DFT results

NaNi<sub>2</sub>SbO<sub>6</sub> [R3] by GGA-PBE → volumetric mass density 5.49 g/cm^3, cohesion energy 4.27 eV/atom